Simulation summary

crystal & case & functional & computed band-gap energy [eV] \\
\hline
HfNbCSn & slab cut parallel to the (10-10) plane, about 8 Å thick, with Ge for the outermost Sn & hybrid DFT (HSE06) & 0.0 \\